* CdHgS2 [I-42d]: optB88-vdW lowest zone-centre optic mode frequency (negative when imaginary) 19.64 cm⁻¹
* CdHg3Se3Te [R3m]: Stillinger-Weber (force field) lowest zone-centre optic mode frequency (negative when imaginary) 61.11 cm⁻¹
* InSn [P4/mmm], 2 GPa: MACE-MPA-0 (machine-learned potential) (remark: doubtful: it relaxed to a cell whose proportions differ from the given one's by over 8%) lowest zone-centre optic mode frequency (negative when imaginary) 39.23 cm⁻¹
* lithium azide (LiN3) [R-3m]: DFT (LDA) lowest zone-centre optic mode frequency (negative when imaginary) 118.3 cm⁻¹
* Hf3ZrCN3 [Pm-3m], biaxially strained by +1.6% in the (110) plane: DFT (r2SCAN) lowest zone-centre optic mode frequency (negative when imaginary) 142.4 cm⁻¹
* B2NP [P-4m2]: DFT (r2SCAN) lowest zone-centre optic mode frequency (negative when imaginary) 427.5 cm⁻¹, κl,avg (300 K) 92.93 W/mK, κ_lat ⊥ c at room temperature 93.31 W/mK, lattice thermal conductivity in the c direction at room temperature 92.15 W/mK, direction-averaged lattice contribution to the thermal conductivity at room temperature with every element isotopically pure 98.60 W/mK
* τ-MnAl [P4/mmm]: hybrid DFT (HSE06) (remark: doubtful) lowest zone-centre optic mode frequency (negative when imaginary) 251.2 cm⁻¹
* In2Ga2N3Sb [R3m], at 8 GPa: PET-OMat-S (machine-learned potential) lowest zone-centre optic mode frequency (negative when imaginary) 33.24 cm⁻¹
* Ag2NaInBr4 [P2/m]: SevenNet-l3i5 (machine-learned potential) (remark: doubtful: it relaxed to a cell whose proportions differ from the given one's by over 8%) lowest zone-centre optic mode frequency (negative when imaginary) -27.16 cm⁻¹
* RbZnAuS2 [Cmme]: DFT-PBEsol lowest zone-centre optic mode frequency (negative when imaginary) 39.35 cm⁻¹, ⟨ε∞⟩ 5.677, orientationally averaged refractive index in the long-wavelength limit 2.383
* CaMgSe2 [R-3m]: AM05 lowest zone-centre optic mode frequency (negative when imaginary) 116.8 cm⁻¹
* Ba2TlTaO6 [Fm-3m], uniaxial strain ∥ [001]: +1.6%, transverse dimensions constant: PET-OMat-S (machine-learned potential) lowest zone-centre optic mode frequency (negative when imaginary) -96.10 cm⁻¹
* Si3C [Imm2]: GFN1-xTB (tight binding) lowest zone-centre optic mode frequency (negative when imaginary) 86.85 cm⁻¹
* BaScGeF [P4/nmm]: SevenNet-0 (machine-learned potential) lowest zone-centre optic mode frequency (negative when imaginary) 60.30 cm⁻¹
* gallium(III) nitride (GaN) [R3m], biaxially strained by +1.6% in the (0001) plane: DFT (r2SCAN) lowest zone-centre optic mode frequency (negative when imaginary) 91.10 cm⁻¹, ⟨ε∞⟩ 5.605, orientationally averaged refractive index in the long-wavelength limit 2.367; vs lab value: unstrained GaN (hexagonal, P63mc): refractive index 2.33 (at 1240 nm, at 1 eV); unstrained GaN (wurtzite, P63mc): electronic permittivity 5.35 (high-frequency)
* Cd2SSe [I41/amd]: DFT (r2SCAN) lowest zone-centre optic mode frequency (negative when imaginary) 50.17 cm⁻¹
* InFBrI [R3m]: r²SCAN+D3(BJ) lowest zone-centre optic mode frequency (negative when imaginary) 49.65 cm⁻¹
* Y2Ru2Zn [Immm], sheared by +1.2% between the [010] and [100] axes: hybrid DFT (HSE06) lowest zone-centre optic mode frequency (negative when imaginary) 109.7 cm⁻¹
* CdHg5S2Se4 [P1]: PET-MAD-S 1.6 (machine-learned potential) lowest zone-centre optic mode frequency (negative when imaginary) 19.13 cm⁻¹
* aluminium phosphide (AlP) [P42/mnm], -1.5% uniaxial strain parallel to [001]: DFT-PBEsol lowest zone-centre optic mode frequency (negative when imaginary) 42.04 cm⁻¹, κl,avg (300 K) 36.44 W/mK, κ_lat ⊥ c at room temperature 31.91 W/mK, lattice thermal conductivity in the c direction at room temperature 45.50 W/mK, direction-averaged lattice contribution to the thermal conductivity at room temperature with every element isotopically pure 36.44 W/mK; vs lab value: unstrained AlP (zincblende, F-43m): thermal conductivity 0.9 W/(cm K)
* Sc4In3N7 [R-3m]: PET-OMat-S (machine-learned potential) lowest zone-centre optic mode frequency (negative when imaginary) 67.09 cm⁻¹, κl,avg (300 K) 6.898 W/mK, κ_lat ⊥ c at room temperature 7.631 W/mK, lattice thermal conductivity in the c direction at room temperature 5.433 W/mK, direction-averaged lattice contribution to the thermal conductivity at room temperature with every element isotopically pure 6.901 W/mK
* WMo2 [P-1]: MACE-MPA-0 (machine-learned potential) lowest zone-centre optic mode frequency (negative when imaginary) 120.8 cm⁻¹
* Ba2ScAuO4 [P4/mmm], at the lattice parameters of Ba2ScAgO4: DFT (LDA) lowest zone-centre optic mode frequency (negative when imaginary) 71.02 cm⁻¹, ⟨ε∞⟩ 5.018, orientationally averaged refractive index in the long-wavelength limit 2.240, birefringence n∥ − n⊥ relative to the optic axis 0.155
* HfScZn2 [Fm-3m], at the lattice parameters of HfTiZn2: WC lowest zone-centre optic mode frequency (negative when imaginary) 159.5 cm⁻¹
* L12 FePt3 [Pm-3m], +3% uniaxial strain along [110], other dimensions held: MEAM (force field) (remark: not the ground state) lowest zone-centre optic mode frequency (negative when imaginary) 107.7 cm⁻¹
* silicon dioxide (SiO2) [C2221], +1.5% uniaxial strain parallel to [001]: DFT (r2SCAN) lowest zone-centre optic mode frequency (negative when imaginary) 43.56 cm⁻¹, ⟨ε∞⟩ 2.135, orientationally averaged refractive index in the long-wavelength limit 1.461; vs lab value: unstrained SiO2 (amorphous): electronic permittivity 2.25, refractive index 1.46 (glass)
* ZrCo2Sb2 [I4/mmm]: SOGGA lowest zone-centre optic mode frequency (negative when imaginary) 80.48 cm⁻¹
* InAl2NAs2 [Cm]: DFT-PBEsol lowest zone-centre optic mode frequency (negative when imaginary) 61.00 cm⁻¹
* RbLi2As [R-3m]: WC lowest zone-centre optic mode frequency (negative when imaginary) 42.70 cm⁻¹
* KNaLiVS4 [I-4]: DFT-PBEsol lowest zone-centre optic mode frequency (negative when imaginary) 73.72 cm⁻¹, ⟨ε∞⟩ 5.098, orientationally averaged refractive index in the long-wavelength limit 2.258
* FrCs3Br4 [Cmmm]: PET-MAD-S 1.6 (machine-learned potential) lowest zone-centre optic mode frequency (negative when imaginary) 18.09 cm⁻¹
* Ag2HgSnS3Se [Cm], +2% uniaxial strain parallel to [010]: PET-MAD-S 1.6 (machine-learned potential) lowest zone-centre optic mode frequency (negative when imaginary) 20.48 cm⁻¹